Computed values

* orthorhombic MnAl6, In atom occupying an Al lattice site (In_Al) (site 1 of 3), 1-in-24 replacement: r²SCAN substitution energy 0.98 eV